Rb24Th12Se37 [P1] | HSE06 | computed band gap: 2.99 eV
Ca₂ThN₂ [R3̄m, #166] | r2SCAN+rVV10 | computed band gap: 0.00 eV
Ba₃Sr₂In₂Se₆ [R3̄m, #166] | HSE06 | computed band gap: 1.85 eV
SrIrO₄ [Cm, #8] | HSE06 | computed band gap: 2.00 eV